First-principles data

cesium praseodymium sulfide (CsPrS₂) (space group No. 166), at 300 K; r2SCAN+rVV10; median free path (heat carriers): 20 nm; median speed (heat carriers): 2.0 km/s; median lifetime (heat carriers): 12 ps
TeSe2 (space group P1); r2SCAN+rVV10 and r2SCAN; strongest infrared line: 99 cm-1; strongest infrared line's intensity: 68.8 km/mol; total infrared intensity: 300 km/mol; highest polar longitudinal frequency: 222 cm-1